DFT results

With DFT (r2SCAN), we obtain for Ca3Ni4Si4 (Immm) a mean Bader charge on calcium atoms of 1.40 e, a mean Bader charge on nickel atoms of -0.70 e and a mean Bader charge on silicon atoms of -0.35 e. With DFT (r2SCAN), we obtain for tetragonal TiNb$_{2}$ (I4/mmm) a closest Nb–Nb contact distance of 2.79 Å and a Ti–Nb nearest-neighbor distance of 2.87 Å.